DFT results

compound & system & theory & remark & result \\
\hline
amorphous SiO2 surface bearing 4.1 OH groups per nm² & reaction [C7H5O2]* + Ru(EtCp)2 → EtCp* + [C7H5O2]Ru(EtCp) (Ru(EtCp)2 = bis(ethylcyclopentadienyl)ruthenium) at a full inhibitor layer of benzoic acid (bound by PhCOOH + OH* → C7H5O2* + H2O; 3.4 per nm²), at a gas pressure of 10 Pa, in a 1.45 nm² simulation cell & transition-state theory on HSE06-D3(BJ)//r2SCAN+rVV10 & not checked against measurements; from a constrained structure, not a true saddle; one patch of a glass that a learned potential made; the final products' energy is unknown; the slab has a lower form; with estimated vibrations & log10(r_net / s⁻¹) per site at 150 °C, competing reactions neglected -63.7; log10(r_net / s⁻¹) per site at 250 °C, competing reactions neglected -52.2; log10(r_net / s⁻¹) per site at 350 °C, competing reactions neglected -44.3 \\
bare Ru(0001) & bis(cyclopentadienyl)dimethylhafnium adsorbed on a full inhibitor layer of bis(dimethylamino)dimethylsilane (bound by SiMe2(NMe2)2 → SiC6H17N2* + ½ H2; 1.9 per nm²), 1.57 nm² cell, gas at 10 Pa & transition-state theory on optB88-vdW//r2SCAN+rVV10 & not checked against measurements; with estimated vibrations & log₁₀ of the equilibrium fractional surface coverage of the undissociated molecule at 250 °C, reactions excluded -7.0 \\